DFT results

| crystal | space group | system | functional | remark | result |
|---|---|---|---|---|---|
| Pd7Ag6 | R-3m | (10-11) surface, 8.8 Å film | DFT-r2SCAN | - | work function 4.5 eV |
| rutile lead dioxide | - | Mg(Pb), 12.5% Mg substitution | DFT-r2SCAN | - | net spin moment of the cell 2.001 μB; largest spin moment on one atom 0.289 μB |
| Co₂ZrTi₂Ge₄ | C2/m | - | DFT-r2SCAN | - | formation energy -0.5 eV per atom |
| (110)-oriented Ti₂In₃ surface | P4/m | 9.5 Å thick | HSEsol | doubtful: it includes the strain energy of another functional's geometry | surface energy 1.5 J/m² |
| YbNiGa | Pnma | (001) surface, 3.7 Å film | SOGGA | doubtful: it includes the strain energy of another functional's geometry | surface energy 1.3 J/m² |
| Rb₂NaHgF₆ | I4/m | Ba(Rb), 1 of 6 replaced | DFT-HSE06 | - | density of states within about 0.4 eV of the Fermi level 0.293 states/eV per atom |
| Cd₂Zn₃S₅ | C2 | Al(Zn) (site 2 of 2), 1 of 9 replaced | vdW-DF-cx | doubtful: it includes the strain energy of another functional's geometry | substitution energy 0.7 eV |
| Y₂SSeH₂ | P3̄m1 | - | DFT-r2SCAN | - | theoretical widest gap near the Fermi level 2.422 eV; theoretical gap between filled and empty levels 2.422 eV |